| Formula | Case | Functional | Calculated energy band gap [eV] | measured |
|---|---|---|---|---|
| cubic strontium titanium trioxide | +1.5% [111] uniaxial strain, lateral dimensions fixed | GW (G0W0 from PBE) | 3.3 | unstrained SrTiO3 (cubic perovskite, Pm-3m): band gap = 3.1 eV |